Computed values

r2SCAN+rVV10 predicts that the chlorine-terminated (100) surface of Si0.5Ge0.5 in the 2×1 reconstruction, each dimer atom singly capped, following adsorption of 0.8 oxygen atoms per square nanometer (1.23 nm² cell) (remark: a rebuilt layer, which a real surface needn't reach; one random arrangement of the alloy) has a nbb,broken per simulation cell of 1.

r2SCAN+rVV10 predicts that initially bare amorphous HfO2, after adsorbing 5.0 HBr per nm² (1.20 nm² cell) (remark: a rebuilt layer, which a real surface needn't reach; one patch of a glass that a learned potential made) has a nbb,broken per simulation cell of 6.